According to G0W0 from r²SCAN + r²SCAN relaxation energies, interstitial Zn in Si2ON2 (space group Cmc21) (remark: a lower state may be missing; the host's gap may be too narrow; the carriers probably lie mostly on the host's atoms; not converged with the cell's size; not checked against measurements) has a (1+/0) level relative to the valence band maximum of 3.99 eV and a (0/2-) level relative to the valence band maximum of 6.46 eV.
According to r2SCAN, wurtzite AlN doped with 8.33% Gd on the cation sites ((0001) film, 0% epitaxial strain, one Al44Gd4N48 SQS supercell) (remark: the same calculation in r2SCAN+rVV10 missed its lab check) has an ε_∞,⊥ of 4.51 and an electronic contribution-only relative permittivity ε_∞,33, 3 ∥ c of 4.67.